Calculated properties

crystal	symmetry	system	theory	remark	result
GaCuAgIr	F-43m, cubic	-	PET-OMAD-S (machine-learned potential)	-	elastic stiffness coefficient c11 178.9 GPa; elastic stiffness coefficient c12 180.8 GPa; elastic stiffness coefficient c44 97.13 GPa
AlScPAs	P-4m2, tetragonal	-	DFT-PBEsol	-	elastic stiffness coefficient c44 -4.95 GPa
LiNa2O3	Cm, monoclinic	-	MACE-MPA-0 (machine-learned potential)	-	θD from elastic constants 245.7 K
IrPt4	I4/m	+2% uniaxial strain along [110]	DFT-PBEsol	-	lowest zone-center optical phonon frequency (negative if imaginary) 96.05 cm-1
Cs5F4I	C2/m	-	DFT-r2SCAN	doubtful	hole effective mass (harmonic mean over directions) 1.396 m_0
Ag4SrBa3Se6	Cm, monoclinic	-1.5% isotropic strain within the (100) plane	optPBE-vdW	-	theoretical band-gap energy 1.1 eV
CuRh2	I4/mmm, tetragonal	-	DFT-HSE06	-	atomic volume 13 Å^3/atom
Ti3Si4C7	R3m, rhombohedral	-	BEEF-vdW	-	bulk modulus K 182 GPa
Hf2Zr2C	P-3m1	-	DFT-r2SCAN	-	atomic volume 19 Å^3/atom
CaRhAlSi2	I-4m2	-	DFT-HSE06	-	theoretical band-gap energy 0.0 eV
IrCo3	P-6m2, hexagonal	-	DFT-HSE06	doubtful: the cells may be in different spin or electronic states, so their differences needn't come from the stated change	net magnetic moment μ 1.7 μB per atom
CH4	I-43m, cubic	-	HSE06+BSE	-	lowest direct exciton binding energy 2.010 eV; energy of the first bright exciton 7.440 eV; refractive index at λ = 589 nm from the Bethe–Salpeter equation 1.518
PtV3Hf2	R-3m, rhombohedral	-1.5% strain applied along the [0001] axis	r2SCAN+D3(BJ)	-	average DOS within approximately ±0.2 eV of the Fermi level 0.788 states/eV per atom; strain-induced change in total energy 2.894 meV/atom; σ_uniaxial (tensile > 0) -3.756 GPa
Al2PAs	C2/m, monoclinic	-	DFT-PBEsol	doubtful	electron effective mass m* 0.18 m_0
BiAsSeTe2	P2/m, monoclinic	-	HSE06+D3(BJ)	-	hole effective mass (harmonic mean over directions) 0.091 m_0
MgY2GeO6	R-3	-	DFT-PBEsol	-	elastic stiffness coefficient c33 240.6 GPa; elastic stiffness coefficient c44 51.74 GPa; νH 0.301; speed of sound (longitudinal, polycrystalline) 6.272 km s⁻¹; isotropic aggregate VS 3.347 km s⁻¹; θD from elastic constants 501.6 K